DFT results

According to r2SCAN, cubic InPtRhHf [F4̄3m] has a computed SOC-corrected band gap of 0.00 eV.
At the r²SCAN+rVV10 shifted to the HSE06 gap level, SnF4 [I4/mmm] shows a long-wavelength limit of the optical refractive index n∞ of 1.52, an ε∞ of 2.31, an index of refraction at 589 nm of 1.53, a birefringence Δn at long wavelengths of 0.062, a double refraction for 589 nm light of 0.065 and an Abbe no. of 68.